Simulation summary

| compound | system | method | result |
|---|---|---|---|
| [Pt(NH2OH)2(H2O)2]2+ cation in aqueous media | square planar, singlet, ligand bound by 2 amine N, protonated at O on N ×2; ligand, in any protonation state: hydroxylamine | B3LYP-D4/C-PCM with no outer waters | d(O–H) of the most positively charged hydrogen 0.975 angstrom; vibrational zero-point energy 366.9 kJ mol⁻¹; ligancy of Pt 4 |
| Te(PO4)(OH)5²⁻ (aq) | octahedral, singlet, ligand bound by 1 phosphoryl O; ligand, in any protonation state: phosphate | B3LYP-D4/C-PCM with no outer waters | d(O–H) of the most positively charged hydrogen 0.974 angstrom; vibrational zero-point energy 221.4 kJ mol⁻¹; ligancy of Te 6 |
| aqueous species Cu(H3SiO4)2⁻ | linear, singlet, ligand bound by 2 O, protonated at O ×6; ligand, in any protonation state: silicate | B3LYP-D4/C-PCM with no outer waters | d(O–H) of the most positively charged hydrogen 0.969 angstrom; vibrational zero-point energy 247.1 kJ mol⁻¹; ligancy of Cu 2 |
| aqueous [As(C4H3O6)(OH)]⁻ | trigonal pyramidal, singlet, ligand bound by 1 alcohol O and 1 carboxyl O, protonated at alcohol O; ligand, in any protonation state: L-tartrate | B3LYP-D4/C-PCM with no outer waters | d(O–H) of the most positively charged hydrogen 0.984 angstrom; vibrational zero-point energy 249.3 kJ mol⁻¹; ligancy of As 3 |
| aqueous [Cu(CH2N5)2(OH)(H2O)2]⁻ | square pyramidal, doublet, ligand bound by 2 ring N; ligand, in any protonation state: 5-aminotetrazolate | B3LYP-D4/C-PCM with no outer waters | d(O–H) of the most positively charged hydrogen 0.971 angstrom; vibrational zero-point energy 442.2 kJ mol⁻¹; ligancy of Cu 5 |
| aqueous [V(H2PO4)(H2O)5]²⁺ | octahedral, triplet, ligand bound by 1 phosphoryl O, protonated at phosphoryl O ×2; ligand, in any protonation state: phosphate | B3LYP-D4/C-PCM with no outer waters | d(O–H) of the most positively charged hydrogen 0.973 angstrom; vibrational zero-point energy 430.9 kJ mol⁻¹; ligancy of V 6 |